{"compound": "Sc3CO2", "space_group": "C2/m, no. 12", "method": "r2SCAN", "crystal density [g/cm3]": 4.27, "decomposition energy (negative if stable) [meV atom⁻¹]": 15, "cohesive energy per atom [eV atom⁻¹]": 6.77, "electronic DOS g(EF) [per eV per atom]": 0.23}